| Compound | Space group | Case | Functional | Calculated minimum direct band gap [eV] |
|---|---|---|---|---|
| indium aluminum antimonide InAl4Sb5 | I-4m2 | (100) surface, 8.8 Å film | revTPSS | 1.133 |